LiNpVO6 (space group P-1) was studied in r2SCAN, where its magnetisation equals 0.090 T. Within r2SCAN, Na3Sc2PuSe6 (space group C2/m) is found to have a magnetisation of 0.20 T.